[r2SCAN] HfZr3Bi2As2 (space group P3m1): absorption of a small sphere in water (400 to 700 nm) = 12 μm²/μm³, absorption of a small sphere in water (700 to 1350 nm) = 6.0 μm²/μm³